DFT results

According to MACE-MPA-0 (machine-learned potential), MnFe4Pt3Ni4 (#47) (remark: without LO-TO splitting) has a highest-frequency Γ mode without LO–TO splitting of 244 cm^-1. According to SevenNet-0 (machine-learned potential), CaCu3Si2 (#12) (remark: without LO-TO splitting) has a highest-frequency Γ mode without LO–TO splitting of 451 cm^-1. According to PET-OMat-S (machine-learned potential), Mg3Pt2Cd2 (R-3m) (remark: without LO-TO splitting) has a highest-frequency Γ mode without LO–TO splitting of 300 cm^-1. At the MACE-MPA-0 (machine-learned potential) level, Zr2MnRh (Cmmm) (remark: without LO-TO splitting) shows a highest-frequency Γ mode without LO–TO splitting of 213 cm^-1. According to PET-MAD-S 1.6 (machine-learned potential), TiPd2Au4 (#12) (remark: without LO-TO splitting) has a highest-frequency Γ mode without LO–TO splitting of 208 cm^-1. According to DFT-PBEsol, MgAt2 (#122) (remark: without LO-TO splitting) has a highest-frequency Γ mode without LO–TO splitting of 247 cm^-1. According to MACE-MPA-0 (machine-learned potential), NbSi4C5 (#160) (remark: without LO-TO splitting) has a highest-frequency Γ mode without LO–TO splitting of 831 cm^-1. According to MACE-MPA-0 (machine-learned potential), Mn3Ir4 (#139) (remark: without LO-TO splitting) has a highest-frequency Γ mode without LO–TO splitting of 249 cm^-1. According to rVV10, NiTa2F12 (#2) (remark: without LO-TO splitting) has a highest-frequency Γ mode without LO–TO splitting of 701 cm^-1. At the PET-MAD-S 1.6 (machine-learned potential) level, Y2ZnSb4 (#115) (remark: without LO-TO splitting) shows a highest-frequency Γ mode without LO–TO splitting of 185 cm^-1. According to PET-OMat-S (machine-learned potential), MgFePd6 (#107) (remark: without LO-TO splitting) has a highest-frequency Γ mode without LO–TO splitting of 246 cm^-1. According to MACE-MPA-0 (machine-learned potential), Ru3NiGe4 (#6) (remark: without LO-TO splitting) has a highest-frequency Γ mode without LO–TO splitting of 241 cm^-1.